polar orthorhombic (Pca21) ZrO2 with Ca on 3.12% of the cation sites and compensating vacancies on 1.56% of the O sites, (001) film at +2% biaxial strain, one quasi-random Zr31CaO63 cell, single domain, axis 1 the long one and 3 along the polarization as counted from fluorite; r²SCAN+rVV10 (remark: not checked against measurements); elastic constant C11 251 GPa; elastic constant C22 347 GPa; elastic constant C33 338 GPa; elastic constant C23 106 GPa; elastic constant C13 75 GPa; elastic constant C12 76 GPa
polar orthorhombic Hf0.5Zr0.5O2 with both Si substitution (6.25% of cation sites) and uncompensated O-site vacancies (1.56% of O sites), stress-free, one quasi-random Hf15Zr15Si2O63 cell, single domain, axis 1 the long one and 3 along the polarization as counted from fluorite; r2SCAN meta-GGA (remark: not checked against measurements; the polar phase is strongly distorted); elastic constant C11 275 GPa; elastic constant C22 377 GPa; elastic constant C33 380 GPa; elastic constant C23 129 GPa; elastic constant C13 79 GPa; elastic constant C12 112 GPa
polar orthorhombic (Pca21) HfO2 with La on 6.25% of the cation sites and compensating vacancies on 1.56% of the O sites, (001) film at +3% biaxial strain, one quasi-random Hf30La2O63 cell, single domain, axis 1 the long one and 3 along the polarization as counted from fluorite; GGA-PBEsol (remark: not checked against measurements); elastic constant C11 21 GPa; elastic constant C22 288 GPa; elastic constant C33 289 GPa; elastic constant C23 73 GPa; elastic constant C13 -7 GPa; elastic constant C12 -24 GPa
wurtzite-phase AlN, (0001) film at +2% biaxial strain, single domain; GGA-PBEsol (remark: not checked against measurements); elastic constant C11 344 GPa; elastic constant C12 109 GPa; elastic constant C13 105 GPa; elastic constant C33 295 GPa; elastic constant C44 118 GPa
Zn/Hf co-substituted wurtzite Al0.75Sc0.25N with cation-site fractions of 2.08% Zn and 2.08% Hf, stress-free, one quasi-random Al34Sc12HfZnN48 cell, single domain; HSE06 hybrid DFT (remark: not checked against measurements); elastic constant C11 325 GPa; elastic constant C12 147 GPa; elastic constant C13 130 GPa; elastic constant C33 243 GPa; elastic constant C44 104 GPa
polar orthorhombic (Pca21) ZrO2 with Te on 12.5% of the cation sites, stress-free, one quasi-random Zr28Te4O64 cell, single domain, axis 1 the long one and 3 along the polarization as counted from fluorite; DFT-LDA (remark: not checked against measurements); elastic constant C11 366 GPa; elastic constant C22 351 GPa; elastic constant C33 344 GPa; elastic constant C23 128 GPa; elastic constant C13 125 GPa; elastic constant C12 162 GPa
AlN (wurtzite), B content 8.33% of all cation sites, B in alternate (0001) layers only, stress-free, Al44B4N48 cell, single domain; r2SCAN meta-GGA (remark: not checked against measurements); elastic constant C11 419 GPa; elastic constant C12 142 GPa; elastic constant C13 110 GPa; elastic constant C33 398 GPa; elastic constant C44 128 GPa
HfO2:(Al,Ta) in the polar Pca2₁ phase, on 3.12% and 3.12% of cation sites respectively, stress-free, one quasi-random Hf30AlTaO64 cell, single domain, axis 1 the long one and 3 along the polarization as counted from fluorite; HSE06 hybrid DFT (remark: not checked against measurements); elastic constant C11 344 GPa; elastic constant C22 415 GPa; elastic constant C33 412 GPa; elastic constant C23 131 GPa; elastic constant C13 95 GPa; elastic constant C12 129 GPa
As-doped wurtzite GaN (8.33% anion substitution), stress-free, Ga48N44As4 cell, single domain; DFT-LDA (remark: not checked against measurements); elastic constant C11 328 GPa; elastic constant C12 124 GPa; elastic constant C13 90 GPa; elastic constant C33 371 GPa; elastic constant C44 86 GPa
wurtzite AlN with Ga on 8.33% of the cation sites and Gd on 8.33% of the cation sites, stress-free, one quasi-random Al40Ga4Gd4N48 cell, single domain; r2SCAN meta-GGA (remark: not checked against measurements); elastic constant C11 348 GPa; elastic constant C12 135 GPa; elastic constant C13 110 GPa; elastic constant C33 337 GPa; elastic constant C44 100 GPa
polar orthorhombic (Pca21) ZrO2 with Ge on 6.25% of the cation sites, (001) film at 0% biaxial strain, one quasi-random Zr30Ge2O64 cell, single domain, axis 1 the long one and 3 along the polarization as counted from fluorite; GGA-PBEsol (remark: not checked against measurements); elastic constant C11 305 GPa; elastic constant C22 362 GPa; elastic constant C33 369 GPa; elastic constant C23 129 GPa; elastic constant C13 99 GPa; elastic constant C12 120 GPa
layer-doped Pca21 HfO2 (Sr cation fraction 6.25%, adjacent cation planes parallel to the ab plane filled in succession, charge compensated by vacancies on 3.12% of the O sublattice), stress-free, Hf30Sr2O62 cell, single domain, axis 1 the long one and 3 along the polarization as counted from fluorite; GGA-PBEsol (remark: not checked against measurements); elastic constant C11 363 GPa; elastic constant C22 338 GPa; elastic constant C33 361 GPa; elastic constant C23 115 GPa; elastic constant C13 117 GPa; elastic constant C12 141 GPa